Formula, Space group, System, Functional, Remark, Result
Ba2TiSnO6, Pmm2, -, PBEsol0, -, theoretical VBM–CBM gap 3.91 eV
Ti2SiGe, C2/m, "-3.6% (010) biaxial strain, out-of-plane dimension fixed", PBEsol, -, average nearest-neighbor distance 2.547 Å; min. Ge–1NN distance 2.612 Å; d_max from Ge to its first coordination shell 2.945 Å
lithium yttrium manganese oxide (LiYMn3O8), P3m1, -, PBE+U, -, formation energy -2.34 eV per atom
calcium zinc oxide (CaZnO2), I41/amd, -, PBE, doubtful: it includes the strain energy of another functional's geometry, formation energy -2.08 eV per atom